Calculated properties

1. monoclinic yttrium(III) oxide, (20-1) face: the study of adsorption in HSE06 (starting from r2SCAN's structures) HSE06 adsorption energy of OH 1.73 eV
2. LaPt2Zn9 in I41/amd, (210) surface: the study of adsorption in HSE06 (starting from r2SCAN's structures) HSE06 adsorption energy of OH -0.99 eV, HSE06 ΔE_ads(Cl) -1.72 eV, HSE06 adsorption energy difference E_ads(Cl) − E_ads(OH) -0.728 eV